DFT results

According to r²SCAN+rVV10, orthorhombic Sr3Te2Se in Immm (remark: without LO-TO splitting) has a top optical phonon of 144 cm-1.

According to r²SCAN with spin–orbit coupling, free holes in monoclinic BaSnO2 in P21/c has a highest power factor over relaxation time (300 K) of 8.6 ×10¹⁰ W/(m K² s), a highest power factor over relaxation time (600 K) of 19 ×10¹⁰ W/(m K² s) and a highest power factor over relaxation time (900 K) of 29 ×10¹⁰ W/(m K² s).